DFT results

Q: What does r2SCAN+rVV10 with HSE06 band edges give for Cu3TaSe4(110) [P-43m] covered by LaGaO3(100) [Pnma]?
A: The valence-band offset (LaGaO3 minus Cu3TaSe4) is -2.64 eV and the conduction-band offset (LaGaO3 minus Cu3TaSe4) is 0.46 eV.

Q: What does r2SCAN+rVV10 with HSE06 band edges give for RbLaO2(10-14) [R-3m] covered by LaNbO4(010) [C2/c]?
A: The valence-band offset (LaNbO4 minus RbLaO2) is -1.23 eV and the conduction-band offset (LaNbO4 minus RbLaO2) is -0.71 eV.

Q: What does DFT-r2SCAN give for largely disordered Hf3Be on a-HfO2, interfacial oxygen 4.5 nm⁻² (remark: a learned potential made the glass; this method failed its lab check)?
A: The Φm,eff is 3.474 eV.

Task: estimate the r2SCAN+rVV10 with HSE06 band edges result for AgIn5Se8(001) [P-42m] covered by AlAs(110) [F-43m].
Answer: valence-band offset (AlAs minus AgIn5Se8) -0.25 eV and conduction-band offset (AlAs minus AgIn5Se8) 0.54 eV

Q: What does DFT-r2SCAN give for crystalline Zr3WN4 on a-HfO2, interfacial oxygen 4.5 nm⁻² (remark: a learned potential made the glass)?
A: The work function Φ of the detached electrode is 5.269 eV.

Task: estimate the r2SCAN+rVV10 with HSE06 band edges result for Ba4Ta2O9(0001) [P63/m] covered by TaBO4(100) [I41/amd].
Answer: valence-band offset (TaBO4 minus Ba4Ta2O9) -4.00 eV and conduction-band offset (TaBO4 minus Ba4Ta2O9) -4.31 eV

Task: estimate the r2SCAN with HSE06 band edges result for a film of TiGa3 on Si(111) (remark: this method failed its lab check).
Answer: ΦBn 0.61 eV and ΦBp 0.51 eV

Q: What does r2SCAN+rVV10 with HSE06 band edges give for PtCoO2(01-12) [R-3m] on a CoAsS(120) [Pca21] substrate (remark: this method failed a lab check: a barrier's change between two metals on one substrate)?
A: The ΦBn is 0.83 eV and the ΦBp is 0.95 eV.